{"formula": "uncovered (111) face of aluminum", "case": "O atom (bonded to H, and to 3 Al of the surface) of intact adsorbed OH, surface coverage 0.91 nm⁻²", "xc": "PBEsol ΔSCF on r2SCAN+rVV10 geometries", "remark": "its lab check passed, but had no case like this", "O 1s core-level binding energy relative to EF (calibrated against one experimental peak) [eV]": 533.14}
{"formula": "pristine (-111) facet of m-HfO2", "case": "O atom (in HO2; bonded to H and O, and to Hf of the surface) of reacted H2O2 (split into HO2 (on Hf) and H (on O)), surface coverage 0.76 nm⁻²", "xc": "HSE06 ΔSCF on r2SCAN+rVV10 geometries", "remark": "its lab check passed, but had no case like this; other products may be lower; less sure, as electrons probably drifted into a level that the hole pulls down", "O 1s core ionization energy (relative to the vacuum level of the surface with no adsorbate, calibrated using one experimental peak) [eV]": 538.86, "EB(O 1s) − EB(substrate O 1s) [eV]": 3.37}
{"formula": "amorphous InGaZnO4 with 6.9 OH per nm²", "case": "surface O atom (bonded to 2 Zn, and to Hf of the adsorbate; accepting an H bond from O; 1.7 Å below the adsorbate-free surface's top heavy atom) beside intact adsorbed HfCl4, coverage 0.86 per nm²", "xc": "HSE06 ΔSCF on r2SCAN+rVV10 geometries", "remark": "its lab check passed, but had no case like this; one small patch, and a learned potential made the glass; the surface is metastable, as it has a lower form; a bond of the surface opens", "O 1s core ionization energy (relative to the vacuum level of the surface with no adsorbate, calibrated using one experimental peak) [eV]": 534.52, "EB(O 1s) − EB(substrate O 1s) [eV]": -0.01}
{"formula": "(111) face of TiN with a full O adlayer, one-third H-capped, occupying the positions of the missing next N layer", "case": "O atom (bonded to H and C; accepting an H bond from O, donating an H bond to O) of intact adsorbed hexafluoroacetylacetone (enol), surface coverage 1.08 nm⁻²", "xc": "PBEsol ΔSCF on r2SCAN+rVV10 geometries", "remark": "its lab check passed, but had no case like this; an idealized termination; a bond of the surface opens", "O 1s core-level binding energy relative to EF (calibrated against one experimental peak) [eV]": 533.50}
{"formula": "β-Si3N4(0001) with 6.0 NH2 and 6.0 NH per nm²", "case": "O atom (in C6O6W; bonded to C, and to Si of the surface) of reacted W(CO)6 (turned into C6H2NO6W (with NH2 from the slab, on Si)), coverage 0.67 per nm²", "xc": "PBEsol ΔSCF on r2SCAN+rVV10 geometries", "remark": "its lab check passed, but had no case like this; other products may be lower", "O 1s core ionization energy (relative to the vacuum level of the surface with no adsorbate, calibrated using one experimental peak) [eV]": 536.49}
{"formula": "clean β-Ga2O3(010) surface", "case": "surface O atom (bonded to 2 Ga, and to Si of the adsorbate; 0.2 Å above the adsorbate-free surface's top heavy atom) beside the adsorbed product of the step SiMe3(NMe2) → SiMe3* + NMe2*, surface coverage 0.73 nm⁻²", "xc": "PBEsol ΔSCF on r2SCAN+rVV10 geometries", "remark": "its lab check passed, but had no case like this; the surface is metastable, as it has a lower form; the product may have lower forms", "O 1s core ionization energy (relative to the vacuum level of the surface with no adsorbate, calibrated using one experimental peak) [eV]": 537.39, "EB(O 1s) − EB(substrate O 1s) [eV]": 0.97}
{"formula": "Ru(0001)-(2×2) with 0.25 ML of O in hcp sites", "case": "O atom (in OH; bonded to H, and to 2 Ru of the surface) of the adsorbed product of the step H2O → OH* + H* (H2O dissociates at a bond to H), surface coverage 0.99 nm⁻²", "xc": "RPBE ΔSCF on r2SCAN+rVV10 geometries", "remark": "the product may have lower forms", "O 1s core-level binding energy relative to EF (calibrated against one experimental peak) [eV]": 530.84}
{"formula": "AlN(0001) with NH2 (θ = 3/4) and NH3 (θ = 1/4) coadsorbed on separate top-layer Al atoms", "case": "O atom (in C2H3O2, which has no bond to the surface; bonded to C; accepting 2 H bonds from N; one of 2 alike) of reacted acetic acid (split into C2H3O2 (with no bond to the surface) and H (on N)), surface coverage 1.00 nm⁻²", "xc": "PBEsol ΔSCF on r2SCAN+rVV10 geometries", "remark": "its lab check passed, but had no case like this; the slab has an unscreened polarization field; the slab's own field lowers the top's lines by roughly 0.55 eV against the substrate's; other products may be lower", "O 1s core ionization energy (relative to the vacuum level of the surface with no adsorbate, calibrated using one experimental peak) [eV]": 534.68}